zircon-type HfSiO$_4$, F$_{\mathrm{O}}$–V$_{\mathrm{O}}$ center, charge +1, atom: Si with 2 O at 1.65 Å and 1 F at 1.79 Å, 1.3 Å from the defect
functional: HSE06 ΔSCF on r2SCAN geometries
remark: such values missed their lab check; the frozen core may make Si's shifts 10 to 20% too large
core-level Si 2p binding-energy shift (relative to the perfect crystal): -0.03 eV

gaseous Mo(iPrCp)H2, name: dihydrido(isopropylcyclopentadienyl)molybdenum
functional: ωB97M-V//ωB97X-D3(BJ)
Mo 4d share of the orbital emptied by vertical ionization: 78 %
H 1s share of the orbital emptied by vertical ionization: 10 %
C 2p share of the orbital emptied by vertical ionization: 7 %
root-mean-square radius of the orbital emptied by vertical ionization: 1.4 Å

amorphous SiO$_2$ with 4.1×10¹⁴ OH/cm², reaction O-H* + MoCp2H2 → O-MoH(C5H5)2* + H2 (MoCp2H2 = bis(cyclopentadienyl)dihydridomolybdenum) at a full inhibitor layer of bis(dimethylamino)dimethylsilane (bound by SiMe2(NMe2)2 + H* → SiC4H12N* + C2H7N; 2.1 per nm²), less one molecule per cell,, A = 1.45 nm², P = 10 Pa
functional: transition-state theory on HSE06-D3(BJ)//r2SCAN+rVV10
remark: not checked against measurements; a spectator ligand has slipped on or left its metal; includes a rearrangement of the surface; one patch of a glass that a learned potential made; the reference layer relaxed to a lower form; the slab has a lower form; with estimated vibrations
log10 of the net rate per site in s⁻¹, ignoring competing reactions (150 °C): -23.4
log10 of the net rate per site in s⁻¹, ignoring competing reactions (250 °C): -19.0
log10 of the net rate per site in s⁻¹, ignoring competing reactions (350 °C): -16.0

CH$_3$NHCH$_2$* → CH$_3$NHCH* + H* step on the Si-terminated RhSi(011) slab (MnP prototype, axes b < a < c)
functional: harmonic transition-state theory on RPBE//rev-vdW-DF2
log10 of the forward rate constant in s⁻¹ (200 °C): 8.3
log10 of the forward rate constant in s⁻¹ (300 °C): 9.3
log10 of the forward rate constant in s⁻¹ (400 °C): 10.0
log10 of the backward rate constant in s⁻¹ (300 °C, per site at unit coverages): 9.1

single O$_2$ molecule in an interstitial position in amorphous In$_2$O$_3$, at a site beside a void where it rests at charge 0 as a triplet O2 molecule, with O bonded to In at 2.62 Å, In at 2.64 Å, and O bonded to no metal, Fermi level at the conduction band minimum, against O2 gas
functional: DFT (r2SCAN)
remark: a learned potential made the glass; not checked against measurements, and a related check on crystals missed; without dispersion; one site in one model
formation energy (charge 0): 0.91 eV
formation energy (charge -1): 0.63 eV
formation energy (charge -2): 0.45 eV

Br-substituted SnO$_2$ (P42/mnm, O-site dopant fraction x = 2.08%, N_Br = 1.1×10²¹ cm⁻³), periodic array of neutral dopants, at the undoped r2SCAN lattice, site symmetry m, no spin-orbit coupling
functional: DFT (r2SCAN)
remark: not checked against measurements; another form is close in energy, and other methods may prefer it
Fermi level above the conduction band edge: 1.291 eV

gaseous GeH2(NMe2)⁺, singlet, cation of: (dimethylamido)dihydridogermanium
functional: ωB97X-D3(BJ)
Ge-H distance (center to ligand): 1.512 Å
Ge-N distance: 1.730 Å
H-Ge-H angle: 126 degrees
H-Ge-N angle: 117 degrees

gas-phase dissociative electron attachment e⁻ + NbMe3 → NbMe2 + CH3⁻
functional: CCSD(T)//ωB97X-D3(BJ)
remark: not checked against measurements
thermochemical threshold energy at 0 K: 2.75 eV

CH$_3$CH(CH$_3$)NCHCHNH on Ni/Si-terminated NiSi(111)
functional: r2SCAN+rVV10//rev-vdW-DF2
remark: the same calculation in rev-vdW-DF2 missed its lab check; the surface itself rearranges
adsorption energy (negative if bound): -4.14 eV
formation energy (against CH4(g), NH3(g) and H2(g)): 3.24 eV

MnO$_2$⁺ + O dissociation channel of the isolated, rearranged MnO$_3$⁺ ion
functional: ωB97M-V//ωB97X-D3(BJ)
remark: not checked against measurements; unsure, as CCSD(T) disagrees; the double hybrid and the other functionals disagree; spin-contaminated; a ground state's spin is unsure
dissociation energy at 0 K: 3.61 eV

+2 charge state of a peroxide created by self-trapping of holes in a-In-Ga-O (In-to-Ga ratio of 1 to 5), on atoms within a few Å of an O site at the top of the valence band, originally bonded to Ga at 1.77 Å, Ga at 1.81 Å
functional: DFT (r2SCAN)
remark: a learned potential made the glass; not checked against measurements, and a related check on crystals missed; a single hole may be bound too weakly; one site in one model; the holes would rather be in the valence band
effective correlation energy U: 0.07 eV

non-crystalline silicon oxycarbide containing 9 atom % C but no H (simulation cell Si$_{42}$C$_{10}$O$_{64}$), one Cl2 molecule, guest in the most stable position of one cell, its centre 3.08 Å from the nearest atom of the empty glass, nearest guest–host pair Cl–O at 2.71 Å
functional: rev-vdW-DF2 on r2SCAN+rVV10 geometries
remark: not checked against measurements; the glass is a bond-switching model; for the intact gas, which may also react with the glass
solution energy (from the free gas, negative if bound): -0.63 eV

reaction Ru(EtCp)(dmpd)* → Ru(cyclo[C(CHCH3)CHCHCHCH])(dmpd)* + H* on Ru(0001) precovered with 1.3 (EtCp) per nm², 1.59 nm² cell, dmpd: 2,4-dimethylpentadienyl
functional: optB88-vdW//rev-vdW-DF2
remark: the same calculation in rev-vdW-DF2 missed its lab check on clean surfaces' barriers
activation barrier from the adsorbed reactant: 0.57 eV
energy of the transition state less that on the clean surface, both relative to the gas: 0.33 eV

the gas-phase reaction Si(CH3)3(N(C(CH3)(NCH3))(CH3)) → Si(CH3)(N(C(CH3)(NCH3))(CH3)) + C2H6
functional: ωB97M-V//PBE0-D3(BJ)
remark: not checked against measurements
reaction enthalpy at 298 K: 164.1 kJ/mol

a-InGaZnO (In:Ga:Zn = 2:1:3), O atom (bonded to 2 In, 1 Ga and 1 Zn at 1.96 to 2.41 Å), quenched structure 1, no defects
functional: DFT (r2SCAN)
remark: such values missed their lab check; a learned potential made the glass; the sign means little, as η is near 1
quadrupole coupling C_Q of ¹⁷O: 1.64 MHz
field-gradient asymmetry η: 0.94

monoclinic P21/c phase of ZrO$_2$ with 3.12 cat.% Si and an uncompensated O-vacancy site fraction of 3.12%, σ = 0, single SQS configuration, Zr$_{31}$SiO$_{62}$
functional: DFT-PBEsol
remark: not checked against measurements
mean static permittivity (at fixed strain): 21.3
mean optical permittivity: 5.84
lowest principal static permittivity (at fixed strain): 18.3
middle principal static permittivity (at fixed strain): 21.4
highest principal static permittivity (at fixed strain): 24.3

single gas-phase pair of neutral Ni and Hg atoms, lowest-lying state found, rV(r)/(Z_1Z_2) in atomic units
functional: scalar-relativistic r2SCAN
remark: not checked against measurements
screening function (1.4 Å apart): 0.00130
screening function (1.5 Å apart): 0.000883
screening function (1.6 Å apart): 0.000590
screening function (1.8 Å apart): 0.000247
screening function (2 Å apart): 7.43e-05
screening function (2.2 Å apart): -5.61e-06

Al(CH$_3$CH(CH$_2$)CH$_3$)Cl$_2$ adsorbed on Al/Ir-terminated IrAl(110)
functional: rev-vdW-DF2
zero-point energy change on adsorption: -0.01 eV
net Bader charge on the adsorbate: -0.03 e
work function change on adsorption (one adsorbate per 1.02 nm²): -0.12 eV
highest harmonic wavenumber of the adsorbate: 2992 cm-1

O vacancy with added H near the interface of amorphous HfO2 on monolayer WSe2, 2.0 Å into the a-HfO$_2$ from interface 1
functional: r2SCAN+rVV10
remark: one site in one model; the defect moves or rebonds away from this site; includes a wider rearrangement of the stack; a lower structure may be missing; not checked against measurements
binding energy (positive if bound) relative to interstitial H 5.3 Å into the amorphous HfO2 (Fermi level at the CBM of monolayer WSe2): 1.99 eV

gas-phase ion-pair formation e⁻ + ZnMe(NC4H8) → Zn(NC4H8)⁺ + CH3⁻ + e⁻, ligand: pyrrolidino
functional: ωB97M-V//ωB97X-D3(BJ)
remark: not checked against measurements
thermochemical threshold energy at 0 K: 10.23 eV

HMe-amd adsorbed on Ni-terminated δ-Ni2Si(100) (axes b < a < c), HMe-amd: N,N'-dimethylacetamidine
functional: optB88-vdW//rev-vdW-DF2
remark: the same calculation in rev-vdW-DF2 missed its lab check
adsorption energy (negative if bound): -2.01 eV
formation energy (against CH4(g), NH3(g) and H2(g)): 2.48 eV

diamond cubic Si (space group Fd-3m), interstitial Cd, charge +1, spin 1/2, about Td symmetry, nucleus: Cd with 10 Si at 2.53 to 2.80 Å, part of the defect and with the most spin
functional: DD-PBE0 on HSE06 geometries
remark: this charge is never the stable one; probably depends on the cell's size
net spin on the atom (in its Voronoi cell): 0.134 electrons

amorphous Al$_2$O$_3$ with 7.2×10¹⁴ OH/cm², reaction O-H* + Mo(PhEt)2 → O-Mo(PhEt)(PhEt·H)* (Mo(PhEt)2 = bis(ethylbenzene)molybdenum) at a full inhibitor layer of bis(dimethylamino)dimethylsilane (bound by SiMe2(NMe2)2 + H* → SiC4H12N* + C2H7N; 1.8 per nm²), less one molecule per cell,, 1.11 nm² supercell
functional: r2SCAN+rVV10
remark: not checked against measurements; an unconfirmed saddle; crowded by its periodic images; one patch of a glass that a learned potential made; the slab has a lower form
activation barrier (from the adsorbed state): 1.72 eV

native oxide of molybdenum, modeled as amorphous MoO$_3$ with 4.1 OH per nm², reaction Ru(tmm)(CO)3 → Ru(tmm)(CO)2* + CO (Ru(tmm)(CO)3 = tricarbonyl(trimethylenemethane)ruthenium) at a full inhibitor layer of (dimethylamino)trimethylsilane (bound by SiMe3(NMe2) + H* → SiC3H9* + C2H7N; 2.7 per nm²), less one molecule per cell,, A = 1.46 nm², P = 10 Pa
functional: transition-state theory on HSE06-D3(BJ)//r2SCAN+rVV10
remark: not checked against measurements; a structure isn't fully relaxed; from a constrained structure, not a true saddle; one patch of a glass that a learned potential made; with estimated vibrations
log10 of the rate constant of the reaction from the adsorbed state in s⁻¹ (250 °C): -6.4